Computed values

a free-standing (001) film of 8 cation layers cut from polar orthorhombic (Pca21) HfO2 (polar axis c, 1×2 cell, with 1 × (O²⁻ added on the positive face and O²⁻ taken off on the negative face) per 52 Å² cell) was studied in r2SCAN+rVV10 (remark: not checked against measurements), where its avg. cation Bader charge, cation layer no. 1 from positive polar face equals 2.57 e, its avg. cation Bader charge, cation layer no. 2 from positive polar face equals 2.65 e, its avg. cation Bader charge, cation layer no. 3 from positive polar face equals 2.66 e, its avg. cation Bader charge, cation layer no. 4 from positive polar face equals 2.66 e, its avg. cation Bader charge, cation layer no. 5 from positive polar face equals 2.66 e and its avg. cation Bader charge, cation layer no. 6 from positive polar face equals 2.66 e.
a free-standing (001) film of 6 cation layers cut from tetragonal (P42/nmc) ZrO2 (indexed on a 3.6 × 3.6 × 5.2 Å cell, with 2 HCl taken up on each face per 26 Å² cell) was studied in r2SCAN+rVV10 (remark: not checked against measurements), where its mean Bader charge of the cations in cation layer 1, counted inward from the surface and averaged over the two faces equals 2.64 e, its mean Bader charge of the cations in cation layer 2, counted inward from the surface and averaged over the two faces equals 2.69 e and its mean Bader charge of the cations in cation layer 3, counted inward from the surface and averaged over the two faces equals 2.68 e.